Computed values

A neutral oxygen interstitial in intermetallic LiLuNiSn in F-43m, cubic (32-atom cell) was studied in HSE06, where its calculated maximum bandgap in the neighbourhood of the Fermi energy equals 0.268 eV and its calculated energy separation between the highest filled and lowest empty states equals 0.268 eV.